DFT results

Formula & Space group & Case & Theory & Remark & Defect formation energy E^f for a mid-gap Fermi level [eV] & Preferred defect charge q with the electron chemical potential at mid-gap [e] & Formation energy (charge +2, Fermi level at VBM) [eV] & Formation energy (charge 0, Fermi level at VBM) [eV] \\
\hline
zinc blende gallium monoarsenide & No. 216 & substitutional Cl impurity at the As site (ClAs), chemical potentials referenced to the elemental phases & HSE06 & not checked against measurements & 0.91 & 2 & -0.44 & 1.77 \\